{"formula": "C2 dissociation (C2* → 2 C*) on the mixed Al/Ru termination of RuAl(110)", "xc": "RPBE//rev-vdW-DF2", "remark": "not checked against measurements", "reaction energy at infinite separation of the adsorbed species [eV]": -0.80}
{"formula": "wurtzite AlN co-doped with Ga (4.17% of cation sites) and Gd (4.17% of cation sites)", "case": "0 GPa, Al44Ga2Gd2N48 quasirandom supercell, single configuration", "xc": "r²SCAN", "remark": "not checked against measurements", "lattice constant a [Å]": 3.142, "cell length c [Å]": 5.026}
{"formula": "β-Si3N4(0001) surface terminated with 6.0 NH2 and 6.0 NH per nm²", "case": "band of the rock of CH2 bonded to C and Si (mixed with the rock of CH3 bonded to C; one mode per cell) at the reacting site after the step N-H* + Si(nPr)Cl3 → N-Si(nPr)Cl2* + HCl, lateral cell size 1.5 nm²", "xc": "GGA-PBEsol", "remark": "such values missed their lab check in r2SCAN+rVV10; the product may have lower forms", "ν̃_harm [1/cm]": 788}
{"formula": "initially clean amorphous Al2O3 after adsorption of 0.9 HBr/nm²", "case": "lateral cell area of 1.11 nm²", "xc": "rev-vdW-DF2//r2SCAN+rVV10", "remark": "a rebuilt layer, which a real surface needn't reach; one patch of a glass that a learned potential made", "vacuum level shift relative to the unmodified surface, referenced to the electrostatic potential deep in the slab [eV]": 0.27}
{"formula": "a-HfO2 (6.7 OH/nm²)", "case": "surface Hf atom (bonded to 6 O, and to Cl of the adsorbate; 1.4 Å below the adsorbate-free surface's top heavy atom) beside intact adsorbed SiMeCl3, surface coverage 0.84 nm⁻²", "xc": "r2SCAN on r2SCAN+rVV10 geometries", "remark": "one small patch, and a learned potential made the glass; at best metastable, as a reacted form is lower; a bond of the surface opens", "initial-state Bader charge of Hf (no core hole) [e]": 2.66, "Bader charge on core-ionised Hf, counting the hole's positive charge [e]": 2.80}
{"formula": "amorphous In-Zn-O with In:Zn = 1:2", "case": "O atom (neighbours Zn at 1.90 Å (which has 5 O), Zn at 1.99 Å (5 O), In at 2.12 Å (6 O), In at 2.27 Å (5 O)), pristine, quenched model 7, 1 eV broadening, energies calibrated against the measured ZnO peak", "xc": "LAK with a full core hole on r2SCAN geometries", "remark": "such values missed their lab check; a learned potential made the glass", "O K-edge absorption onset at a cross section of 0.25 Mb [eV]": 532.13, "O K-edge absorption centroid position in the 528–548 eV window [eV]": 538.69, "E_peak (O K-edge XAS, peak 1 of 4) [eV]": 535.2, "absorption peak position E_peak at the O K edge (peak 2 of 4) [eV]": 536.6, "photon energy at the 3rd of 4 O K-edge absorption maxima [eV]": 542.8, "E_peak (O K-edge XAS, peak 4 of 4) [eV]": 547.3}
{"formula": "a-InGaZnO4", "case": "reaction Ga-O + HCl → Ga-Cl + H-O of one molecule with one Ga-O bond, for one 1.87 Å Ga–O bond chosen for a low-energy transition state, attacked Ga bonded to 5 O, leaving O bonded to 2 Ga and 1 Zn at 115° and 123° to that bond", "xc": "PBE0-D3(BJ) on r2SCAN+rVV10 geometries", "remark": "a learned potential made the glass", "theoretical gamma-point energy gap of the simulation cell before exposure to the molecule [eV]": 3.34}
{"formula": "4H-SiC", "case": "complex of interstitial F and a vanadium dopant on a Si site, 4H polytype, charge +1, spin 1/2, on the quasi-cubic site of Si, about C1 symmetry, nucleus: F with 1 C at 1.44 Å and 1 V at 1.85 Å, part of the defect, 1.85 Å from the atom with the most spin", "xc": "HSE", "remark": "in a test radical the isotropic part was over 25% off the all-electron value", "Fermi contact hyperfine constant for ¹⁹F [MHz]": 3.03, "¹⁹F dipolar hyperfine coupling T (A∥ = A_iso + 2T) [MHz]": 12.9}